Computed values

Formula	System	Functional	Remark	¹⁷O isotropic hyperfine coupling constant [MHz]	Principal ¹⁷O HFCC (smallest in magnitude) [MHz]	Intermediate-magnitude principal value of the ¹⁷O hyperfine tensor [MHz]	¹⁷O hyperfine principal value (largest in magnitude) [MHz]
amorphous InGaZnO4	O atom (neighbours Ga at 1.90 Å (which has 4 O), Ga at 1.91 Å (4 O), Zn at 2.06 Å (4 O); 2.42 Å from the defect) at interstitial H (charge 0; as H on metal; nearest metals Zn at 1.6 Å, In at 2.0 Å, Zn at 2.5 Å, Zn at 2.7 Å and Ga at 3.0 Å)	HSE06 on r2SCAN geometries	a learned potential made the glass; the structure isn't a minimum in HSE06; this form is never the stable one in HSE06	-33.7	-10.0	-10.1	-81.0